First-principles data

* (101) surface of α-cristobalite SiO2 with a single-silanol density of 4.9 nm⁻², N atom (in CH5GaN; bonded to 2 H and Ga; accepting an H bond from O) of the adsorbed product of the step O-GaMe2* + NH3 → O-GaMe(NH2)* + CH4 (earlier: GaMe3 binds at O-H and loses Me as CH4), coverage 0.61 per nm²: r²SCAN+rVV10 (remark: the product may have lower forms) distance from N to its nearest bonded H neighbour 1.01 Å, longest N–H bond length 1.02 Å, r(N-Ga) 1.89 Å, hydrogen-bond distance to the H of the donor O–H group 1.62 Å, height relative to the topmost heavy atom of the surface before adsorption 1.1 Å
* TiO2(101) (anatase, clean surface), N atom (bonded to 2 H and C, and to Ti of the surface) of intact adsorbed aniline, coverage 0.86 per nm²: r²SCAN+rVV10 distance from N to its nearest bonded H neighbour 1.01 Å, longest N–H bond length 1.02 Å, r(N-C) 1.43 Å, length of the N-Ti bond to the substrate 2.34 Å, height relative to the topmost heavy atom of the surface before adsorption 1.4 Å